## Sr3GeBr2 (Immm)
r²SCAN+rVV10 results
hole effective mass along a: 0.14 mₑ
m_h* along b: 1.4 mₑ
c-axis hole mass m_h,c: 3.0 mₑ

## YInSe3 (R3m)
r²SCAN+rVV10 results
effective mass of holes in the a–b plane: 0.72 mₑ
c-axis hole mass m_h,c: 12 mₑ